When Ta substituting for Re (TaRe) in ReWNb2Se8 (Pmm2) (1 in every 4 substituted) is calculated with r2SCAN+D3(BJ), the cell parameter a is 3.388 Å, the lattice parameter b is 12.86 Å, the c is 5.841 Å, the average nearest-neighbor distance at the 6-coordinate dopant site is 2.585 Å and the relative change in mean atomic volume is 0.475 %. We ran HSE06+D3 on Sn3TiS8 (P2/m) and found that its computed E_gap is 1.2 eV. We ran DFT-LDA on a neutral O interstitial in Ag3PSe4 (P-43n) (32-atom cell, from the pure elements) (remark: doubtful: it includes the strain energy of another functional's geometry) and found that its formation energy is 0.1 eV. We ran DFT-LDA on a neutral S vacancy (site 2 of 4) in a sheet of Hf4ZrS8Te2 (30-atom cell) and found that its electron affinity χ is 5.1 eV. We ran SevenNet-0 (machine-learned potential) on Mn2IrRh2PtAlGa (I212121) and found that its maximum zone-centre vibrational frequency of the computational cell is 261.1 cm-1 and its Mn2IrRh2PtAl2–Mn2IrRh2PtGa2 mixing energy (P-4m2 endmembers as reference) is -1.352 meV atom⁻¹. We ran r2SCAN meta-GGA on the (010) surface of NiPd5GeSi2 (Amm2) (11.3 Å thick layer) and found that its computed E_gap is 0.0 eV. When TaNb3Co8Al4 (Pm-3m) is calculated with DFT (PBEsol), the D_calc is 8.444 g/cm^3, the average nearest-neighbor distance is 2.548 Å, the cell parameter a is 5.890 Å, the average distance from Nb to its 8 nearest neighbors is 2.552 Å and the average distance from Ta to its 8 nearest neighbors is 2.546 Å. We ran HSEsol on a (100) thin film of ordered Hg0.5Zn0.5Se (~11 Å slab cut parallel to {10-10} of the hexagonal parent structure, with Te occupying the outermost Se sites) and found that its electron affinity χ is 4.2 eV. We ran DFT (PBEsol) on the (100) surface of Hg2BeTe3 (Cmc2_1) (6.5 Å thick layer) and found that its ionization potential is 5.2 eV. When the (101) surface of Zn2Ni3W (P4/mmm) (10.3 Å thick layer) is calculated with r2SCAN+SOC, the DOS near EF (about ±0.2 eV) is 0.628 states/eV per atom. We ran HSEsol on Zn2Sn2P3Sb (C2) and found that its computed largest Eg near the Fermi energy is 1.074 eV and its computed energy separation between the highest filled and lowest empty states is 1.074 eV. We ran r2SCAN+D3(BJ)-ATM+SOC on a neutral vacancy on the Ag sublattice (VAg) in L11 AgPd (R-3m) (supercell of 32 atoms, under palladium-rich conditions) (remark: doubtful: it includes the strain energy of another functional's geometry) and found that its formation energy is 1.2 eV. When the (110) surface of RbKMnF6 (F-43m) (5.9 Å film) is calculated with vdW-DF-C09, the largest atomic spin magnetic moment is 2.595 Bohr magnetons. When M'-type TaLuO4 is calculated with r2SCAN meta-GGA, the Voigt–Reuss–Hill shear modulus is 75.91 GPa, the VRH Young's modulus is 194.6 GPa, the Hill-averaged Poisson ratio is 0.282, the polycrystalline P-wave velocity is 5.072 km/s, the transverse elastic wave velocity in the polycrystal is 2.795 km/s and the Debye temperature derived from elastic moduli is 405.5 K. When CuAu5 (Amm2) is calculated with DFT (PBEsol), the DOS near EF (about ±0.2 eV) is 0.308 states/eV per atom. We ran DFT (PBEsol) on PbSnGe4Si10 (Amm2) and found that its atomic volume is 23 Å³/atom. We ran r2SCAN meta-GGA on the (11-20) surface of HgZn3STe3 (P3m1) (6.4 Å film) and found that its electron affinity χ is 3.6 eV. We ran HSE06 hybrid DFT on Ta substituting for Y (TaY) in HfY2N3 (I4/mmm) (1 in every 10 substituted) (remark: doubtful: it includes the strain energy of another functional's geometry) and found that its energy of substitution is 1.8 eV. We ran DFT (PBEsol) on GaCu2PtSc4 (R-3m) and found that its enthalpy of formation is -0.6 eV atom⁻¹. We ran r2SCAN meta-GGA on InGaZnO4 (Cm) (remark: doubtful: a label or description may not fit the structure that was computed) and found that its cell parameter a is 5.748 Å, its lattice parameter b is 3.319 Å and its c is 8.813 Å. We ran rMS-RPBEl on Si4CGe3 (P-4m2) and found that its computed E_gap is 0.0 eV. When the (101) surface of PtIr2Ti3 (P4/mmm) (11.1 Å thick layer) is calculated with SOGGA (remark: doubtful: it includes the strain energy of another functional's geometry), the surface energy per unit area is 2.8 J m⁻². We ran DFT (PBEsol) on the (10-10) surface of AgTaS2 (P6_3/mmc) (8.5 Å thick layer) and found that its vacuum work function is 4.3 eV. We ran GW (G0W0@r2SCAN) on MgZn3Se4 (P-43m) and found that its computed largest Eg near the Fermi energy is 2.760 eV and its computed energy separation between the highest filled and lowest empty states is 2.760 eV. We ran vdW-DF2 on NiTi3S6 (R-3) and found that its DOS near EF (about ±0.2 eV) is 0.384 states/eV per atom. When GaZn3Ir2Fe4Ru2Ti4 (Fmm2) is calculated with DFT (PBEsol), the D_calc is 10.12 g/cm^3, the average nearest-neighbor distance is 2.553 Å, the cell parameter a is 8.380 Å, the lattice parameter b is 8.384 Å, the c is 11.85 Å and the average distance from Ga to its 8 nearest neighbors is 2.559 Å. When GaZn7Ca2 (P-4m2) is calculated with DFT (PBEsol), the bulk modulus B is 63 GPa. We ran HSE06 hybrid DFT on a neutral Sr interstitial in Sr5AgO6 (C2/m) (36-atom cell, from the pure elements) (remark: doubtful: it includes the strain energy of another functional's geometry) and found that its formation energy is -4.0 eV. When GaAlAu6Sr4 (Fmm2) is calculated with PET-OMAD-S (machine-learned potential), the atomic volume is 25 Å³/atom. When Pt substituting for Ni (14-fold site) in Ni2Ge (P63/mmc) (1 in 24) is calculated with DFT (PBEsol), the DOS near EF (about ±0.4 eV) is 0.567 states/eV per atom. When the (11-20) surface of Nb2CSi (P6_3/mmc) (6.4 Å thick layer) is calculated with HSE06 hybrid DFT, the vacuum work function is 4.0 eV. We ran WC on the (100) surface of Ag2PtY (I4/mmm) (6.0 Å thick layer) and found that its vacuum work function is 3.8 eV.